DFT results

We ran DFT-PBEsol on Zr2TaNbC2N2 (Pm) (1 + 1 superlattice) and found that its average volume per atom is 11 Å³/atom. When Nb₂CN (P4/nmm, tetragonal) is calculated with DFT-PBE (remark: doubtful: it includes the strain energy of another functional's geometry), the E_form is -0.8 eV per atom.